tetragonal Ti4OsBi2 (space group I4/mcm)
functional: r2SCAN meta-GGA
shear modulus: 55 GPa
tensile modulus: 136 GPa

4Hb-tantalum diselenide
functional: optB88-vdW
heat of formation: -0.82 eV atom⁻¹

CuHf6N4 (space group R-3m), (0001) surface
functional: r2SCAN meta-GGA
surface energy σ: 1.96 J/m2

orthorhombic ZrZn2Ge2 (space group Cmcm), (151)-oriented surface
functional: RPBE
H adsorption energy (RPBE): 0.04 eV